Simulation summary

Formula & Space group & System & Method & Remark & Result & measured \\
\hline
MoTi & Cmmm, No. 65 & (100) surface plane, 4.7 Å slab & r2SCAN & - & density of states within about 0.2 eV of the Fermi level 1.179 states/eV per atom & - \\
metacinnabar (HgS) & - & - & LDA & - & bulk modulus 65 GPa & HgS (cinnabar, P3121): bulk modulus 19.4 GPa (diamond-anvil powder XRD) \\
ordered GaTe0.5S0.5 & - & freestanding sheet & PBEsol & - & lattice constant a 3.829 Å; mean distance to the nearest neighbour 2.470 Å; height between the outermost atoms 4.799 Å; mean distance from S to its 3 nearest neighbours 2.418 Å & - \\
GeSnO4 & Cmmm & (010) surface, 10.0 Å film & HSE06@PBE & - & computed band gap 2.22 eV & - \\
Ge-III & - & (001) surface plane, hydrogen-terminated film, 10.5 Å thick & PBE & - & electron affinity 3.87 eV & - \\
ordered Zr0.5Ti0.5Si & P21/m, No. 11 & biaxially strained by +1% in the ordered crystal's own (100) plane & r2SCAN & - & density of states within about 0.4 eV of the Fermi level 0.360 states/eV per atom & - \\
MnP-type ZrTe & Pnma & (001) surface, 7.0 Å film & PBEsol & - & computed band gap 0.00 eV & - \\
Ca2SnPCl3 & P4/mmm & neutral Cu interstitial, 28-atom cell, from the pure elements & PBE & - & formation energy 2.95 eV & - \\
NbKO3 & Pm, No. 6 & neutral V_Nb, 30-atom supercell, referenced to the pure elements & MS2 & doubtful: it includes the strain energy of another functional's geometry & formation energy 13.36 eV & - \\
Mg3ICl5 & P31m, No. 157 & freestanding sheet, layer count 2 & HSE06@PBE & doubtful & electron affinity 1.86 eV & - \\
ordered Sn0.5Ge0.5Se2 & P2/m, No. 10 & freestanding sheet, 1L & optB86b-vdW & - & computed smallest direct gap 0.356 eV & - \\
hexagonal close-packed Ni & - & (0001) surface plane, 6.0 Å slab & PBEsol & - & density of states within about 0.2 eV of the Fermi level 2.043 states/eV per atom; spin polarisation near the Fermi level -83.69 %; largest spin moment on one atom 0.697 μB & - \\